First-principles data

Crystal & Symmetry & Case & Functional & Remark & Result \\
\hline
reaction in water in which H₂O₂, acting with HCl, oxidizes the Ge–Si bond of GeH₂(OH)-SiH₃ (a molecular model of SiGe) & - & 1 mol dm⁻³ preassociated etchant, 3 further water molecules treated explicitly, oxidation in more than one elementary step & r2SCAN-D4/SMD//B3LYP-D4 & this method missed its lab check & G(reactant complex) − G(separated reactants) at 25 °C 9.0 kJ/mol; free energy of INT1 (bond still intact) relative to isolated reactants at 25 °C 60.2 kJ/mol; G(INT2) − G(separated reactants) at 25 °C (bond cleaved, no new bond in its place) 52.6 kJ/mol; Gibbs energy of the third transition state relative to the separated reactants (Ge-O forms, O-O breaks and H transfer, 25 °C) 64.5 kJ/mol; ΔG of the product complex vs. separated reactants (25 °C) -442.2 kJ/mol \\
B3 aluminum arsenide & - & defect pair of an O-on-As substitution and the H interstitial, charge +2, Cs symmetry, local vibrational mode: the 3rd highest of 7, a bend or wag of H across its bond to O & PBEsol at r2SCAN's lattice & - & harmonic vibrational frequency (64-site supercell, single k-point) 557 cm⁻¹ \\
α-cristobalite SiO2(101) with 4.9 single silanols per nm² & - & band of the rock of CH3 bonded to Si (the 3rd highest in wavenumber of 3 such; one mode per cell) at the reacting site before the step O-SiMe3* + ZnEt2 → O-ZnEt* + SiMe3Et (earlier: SiMe3(NMe2) binds at O-H and loses NMe2 as HNMe2), 1.6 nm² cell & PBEsol & such values missed their lab check in r2SCAN+rVV10; less sure, as it couples to atoms that were held & wave number (harmonic) 640 cm⁻¹ \\
short-circuited RhAl(110)/ZrO₂(001)/RhAl(110) capacitor with a ferroelectric Pca2_1 film & - & 8 cation layers thick, CsCl-type RhAl strained to match the film, abrupt interfaces, single domain, polarization referenced to cubic fluorite & r2SCAN+rVV10 & this method missed its lab check; includes any change in the interface's bonding & Φ_n(P away from electrode) − Φ_n(P toward electrode) -0.53 eV; effective screening length -0.038 angstrom \\
(0001)-oriented β-Si₃N₄ with 6.0 NH₂ and 6.0 NH surface species per nm² & - & band of the twist of NH2 bonded to Hf and Si (mixed with the rock of NH2 bonded to Hf and Si; the lower in wavenumber of 2 such; one mode per cell) at the reacting site before the step N-H* + N-Hf(NH2)3* → (N)2Hf(NH2)2* + NH3 (earlier: HfCl4 binds at N-H and loses Cl as HCl, then NH3 replaces the grafted group's Cl with NH2, releasing HCl (three times)), cell covering 1.5 square nanometres & r2SCAN+rVV10 & - & participation of the named motion in the band 49 % \\
bixbyite indium oxide & - & defect pair of a N-on-O substitution and a Ti-on-In substitution, ground-state structure at each charge state q & HSE06 & not checked against measurements & (2+/0) thermodynamic transition level above the valence band edge 1.78 eV; pressure coefficient of the energy separation from the VBM up to the (+2/0) level -12 meV/GPa; pressure coefficient of the (+2/0) transition level relative to the conduction band, as depth below the CBM 49 meV/GPa \\
silicon (Si) & #227 & (310) surface, Si, 1.26 Å deep (measured down from the outermost atom), in a relaxed 18.1 Å slab with a 1×1 cell, cleaved through a shared atomic plane & r²SCAN & - & out-of-plane displacement Δz from the bulk site (positive outward) 0.29 angstrom; in-plane displacement from the bulk position 0.24 angstrom; Bader effective charge Q 0.28 e; minimum Si-Si distance 2.345 angstrom \\
isolated slab with 6 metal-atom layers built from bulk P42/nmc ZrO₂ in the (101) orientation & - & indexed on a 3.6 × 3.6 × 5.2 Å cell, with 2 H2O taken up on each face, doped with 2 N for O and 1 O vacancy per 45 Å² cell, dopants in the second cation layer & r2SCAN+rVV10 & not checked against measurements; includes a lasting rearrangement of the host; sensitive to the arrangement of H; the k-mesh can miss a band edge & ionisation energy at the face closer to the dopants 5.84 eV; IE (face away from the dopants) 6.37 eV; electron affinity χ on the dopant side 1.97 eV; electron affinity of the far surface 2.50 eV; calculated bandgap energy (counting any surface states) 3.87 eV \\
the reaction TaH3(NH3)Cp2* → TaH2(NH3)Cp2* + H* on N-terminated ε-TaN(10-11) & - & - & RPBE//rev-vdW-DF2 & this method puts whole depositions too far uphill; an adsorbate's ring lies on the surface, and has nearly left its metal & Δ_rE for separately adsorbed species -1.44 eV \\
ruthenium monosilicide (RuSi) & #221 & W diffusing by the vacancy mechanism, substituting for Ru, as a complex with a vacant Ru site & RPBE on r2SCAN geometries & not checked against measurements; activation energies built on it missed their lab check & barrier to long-range 3D migration 3.31 eV; highest saddle-point energy for solute jumps, relative to the most stable solute–vacancy pair 3.31 eV \\
the reaction RuHCl3* + H* → RuCl3* + H2* on Al/Ru-terminated RuAl(110) & - & - & harmonic transition-state theory on r2SCAN+rVV10//rev-vdW-DF2 & the same calculation in rev-vdW-DF2 missed its lab check on barriers; the path's real top is probably higher; probably too high; only an estimate, as no saddle converged; the slab's lower magnetic state isn't used & log10 k_fwd (s⁻¹ per site, unit coverages) at 200 °C 3.9; log10 k_fwd (s⁻¹ per site, unit coverages) at 300 °C 5.7; log10 k_fwd (s⁻¹ per site, unit coverages) at 400 °C 7.0; log₁₀(k_−1/s⁻¹), reverse step, per site with θ = 1 for each reacting adsorbate, T = 300 °C 11.0 \\
HZO (HfZrO₄) & #4 & Li interstitial, ordered alloy & HSE06 & the carriers may be the host's own; a lower state may be missing; a further charge may be stable; this method missed its lab check & q_max (stable charge states) 1 e; minimum stable charge state 0.00 e \\
SiHCl2 adsorbed on Si-terminated PtSi(011) (axes b < a < c) precovered with 3.8 CH2CHCH2 per nm² & - & 1.58 nm² of surface per periodic cell & rev-vdW-DF2 & this method missed its lab check on clean surfaces & formation energy referenced to gas-phase HCl, SiH₄ and H₂ -2.32 eV; coverage-induced change in adsorption energy from the clean surface (positive if weaker) 0.31 eV \\
TS for inward diffusion of N at W(100) & - & 1.2 N atoms per nm², between the lowest-energy surface and subsurface (depth ≤ 2.15 Å) sites & rev-vdW-DF2 & - & Δz of N from the topmost clean-surface atoms (positive outward) -2.22 angstrom; distance from the nitrogen atom to its nearest tungsten neighbor 1.96 angstrom; Bader charge on N -1.42 e \\
HfO₂(001) (monoclinic, aminated, 3.8 bridging NH₂ + 3.8 bridging OH per nm²) & - & C atom (in C7H5CoO2; bonded to O and Co, and to N of the surface) of reacted CoCp(CO)2 (turned into C7H7CoNO2 (with NH2 from the slab, on Hf)), adsorbate coverage of 0.95 per nm² & HSE06 ΔSCF on r2SCAN+rVV10 geometries & its lab check passed, but had no case like this; the surface is metastable, as it has a lower form; other products may be lower; less sure, as electrons probably drifted into a level that the hole pulls down & binding energy E_b of the carbon 1s level with respect to the vacuum level of the surface without adsorbates (calibrated to one measured line) 291.77 eV \\
an O vacancy holding one H in amorphous Ga-Sn oxide (Ga:Sn = 1:1) & - & - & HSE06 & a learned potential made the glass; not checked against measurements; the RPA puts such levels lower in energy; some of its traps are shallow in r2SCAN, and may ionise in a larger cell; at some sites another trap is over 1 eV lower & standard deviation among sites of the thermodynamic charge transition level (+1/-1) 0.36 eV; site-to-site standard deviation of the +1/-1 thermodynamic transition level, allowing any energy-lowering hop in each charge state 0.46 eV \\